Simulation summary

amorphous oxide with a metal composition of In:Ga:Zn = 2:3:1, O atom (bonded to 1 In and 2 Ga; 3.61 Å from the defect) at interstitial H (charge -1; as a hydroxyl; nearest metals Ga at 2.4 Å, Zn at 2.6 Å, In at 2.8 Å, Ga at 3.0 Å and Ga at 3.1 Å) | DFT (r2SCAN) (remark: not checked against measurements; a learned potential made the glass; metals trap two of the electrons, and in HSE06 such forms are almost never as stable as charge +1; includes a lasting rearrangement of the glass; without the cell's charged background, about 0.2 eV higher per unit of positive charge; with the core hole its sign may differ) | O 1s BE shift (initial state only) vs. mean O BE of the defect-free film 0.18 eV | initial-state ΔBE(O 1s) vs. the same atom without the defect 0.04 eV